Computed values

2H-TaSe2 [P63/mmc], Sr substituting for Ta, 1 in 8 by r2SCAN+D3(BJ) -> substitution energy 1.55 eV
Ti4AlGeC2 [P-6m2], Sb at the Ge position, 1 of 4 replaced by DFT (LDA) (remark: doubtful: it includes the strain energy of another functional's geometry) -> substitution energy 0.49 eV